Calculated properties

DFT (PBEsol) gives the Fe-Pt-Ni compound Fe$_{2}$PtNi (Pmmm, #47) (+1.5% (010) biaxial strain) a volume of 12.3 Å³/atom. DFT (PBEsol) predicts that ZrPtSi (F-43m) has a lattice constant a of 6.068 Å, a density of 9.346 g/cm³ and a mean distance to the nearest neighbour of 2.628 Å. r2SCAN meta-GGA predicts that the indium gallium aluminum arsenide In$_{3}$Ga$_{4}$AlAs$_{8}$ (Pm, #6) has a volume of 24.8 Å³/atom. MACE-MPA-0 (machine-learned potential) predicts that Hf3P2S3 (P-62m) (+1% biaxial strain in the (0001) plane) has a volume of 19.3 Å³/atom. DFT-LDA predicts that the vanadium gallium oxide V$_{2}$GaO$_{4}$ (Fd-3m, #227) (+1% (110) biaxial strain) has a volume of 9.7 Å³/atom. DFT (PBE) gives the lead rhodium oxide Pb$_{2}$Rh$_{2}$O$_{5}$ (P4/mmm, #123) a density of states within about 0.2 eV of the Fermi level of 0.796 states/eV per atom, a spin polarisation near the Fermi level of -26.39 % and a largest spin moment on one atom of 0.758 μB. PBE+U gives Ba4AuVO6 (Cmcm) a largest spin moment on one atom of 1.740 μB. PET-OMat-S (machine-learned potential) gives the manganese iron aluminum arsenide MnFeAlAs (P2$_{1}$, #4) a shear modulus (Hill average) of 68.94 GPa and a Young's modulus (Hill average) of 172.8 GPa. SevenNet-0 (machine-learned potential) predicts that F5 In1 O1 Sb1 (C2/m, #12) has a formation energy of -2.12 eV/atom. DFT (PBEsol) gives Fe2 O1 S1 (R-3m, #166) (in the Co$_{2}$OS lattice) (remark: doubtful) a density of states within about 0.2 eV of the Fermi level of 0.479 states/eV per atom. rev-vdW-DF2 predicts that As4SeO (Pc) has a calculated band gap of 0.00 eV. DFT (PBEsol) predicts that the barium scandium tantalum oxide Ba$_{2}$ScTaO$_{6}$ (P4/mmm, #123) has a bulk modulus of 160 GPa. PET-OMAD-S (machine-learned potential) gives Pb2 S2 Se1 Zn1 (I-4m2, #119) a formation energy of -0.40 eV/atom. MACE-MPA-0 (machine-learned potential) gives the tungsten molybdenum carbide W$_{3}$MoC$_{4}$ (Amm2, #38) ([100] axis strained uniaxially by +1.5%) an energy relative to the unstrained cell of 4.206 meV/atom and a uniaxial stress, positive in tension of 8.677 GPa. DFT (PBE) gives the Au-Co-Ag-Sn compound Au$_{4}$CoAgSn$_{6}$ (P3m1, #156) a density of states within about 0.4 eV of the Fermi level of 0.444 states/eV per atom. MACE-MPA-0+D3(BJ) (machine-learned potential) predicts that Hf1 Se1 Te1 (P2/m, #10) ([100] axis strained uniaxially by +2.4%) has a volume of 27.5 Å³/atom. WC gives a nanosheet of Ge1 S1 Se1 (in the HfSSe lattice) (remark: doubtful) an ionization energy of 6.50 eV. PET-OMat-S (machine-learned potential) gives the nickel arsenide NiAs (F-43m, #216) an energy relative to the P63/mmc structure of 336.7 meV/atom. r2SCAN meta-GGA gives the zinc tin oxide ZnSnO$_{3}$ (C2/m, #12) a lowest optical phonon at the zone centre (negative if imaginary) of 77.30 cm⁻¹. LDA (VWN) predicts that C14 TiZn2 (P63/mmc) (remark: doubtful) has a density of states within about 0.4 eV of the Fermi level of 1.105 states/eV per atom. r2SCAN0 predicts that the lead titanium tin oxide Pb$_{3}$Ti$_{2}$SnO$_{9}$ (Pm, #6) (+2.25% (001) biaxial strain) has a calculated band gap of 4.49 eV. DFT (PBEsol) gives Pt3Pd5 (Cmm2) a volume of 14.7 Å³/atom. r2SCAN+rVV10 predicts that the hafnium titanium oxide Hf$_{2}$TiO$_{6}$ (P-3m1, #164) (in the Hf$_{2}$ZrO$_{6}$ lattice) has a hole mass (harmonic mean over directions) of 0.700 m_e. DFT (PBEsol) gives KNaF2 (R-3m) a formation energy of -2.67 eV/atom.